First-principles data

| Crystal | Space group | System | Method | Result | experiment |
|---|---|---|---|---|---|
| Bi₄P₃Te(001) surface | No. 6 | - | r²SCAN+rVV10 | surface energy σ 0.36 J/m² | - |
| AlNb₂C MAX phase | No. 194 | - | DFT (r2SCAN) | ρ_calc 6.42 g cm⁻³; ΔE vs. competing phases 2 meV/atom; energy of cohesion 6.60 eV atom⁻¹; DOS at EF 0.39 per eV per atom | density 6.5 g/cm³ |
| cotunnite (PbCl₂) | No. 62 | gap: G0W0 | the Bethe-Salpeter equation (on r²SCAN's bands) | BSE-calculated electron–hole binding energy of the lowest-lying spin-singlet exciton 0.438 eV; first bright exciton energy above S1 0.000 meV; energy spacing from the lowest singlet exciton (S1) to the first nondark one 0.000 meV; total oscillator strength of the first bright excitonic transition 0.30 per nm³; oscillator strength f of the lowest-energy bright exciton, maximized over light polarization 0.9 per nm³; energy of the lowest singlet exciton relative to the lowest triplet 332.4 meV | - |
| Cd₇Na₆S₁₀ | No. 8 | - | hybrid DFT (HSE06) | computed E_gap 2.23 eV | Cd7Na6S10 (monoclinic): band gap 2.62 eV (298 K) |